At the LDA level, AgInSb [R3m] shows a density of states N(E) averaged over approximately EF ± 0.2 eV of 0.391 states/eV per atom and an average Fermi velocity of 10.36 10⁵ m/s.
At the r2SCAN level, Na3TaSe4 [I-42m] shows an E_form of -1.1 eV per atom.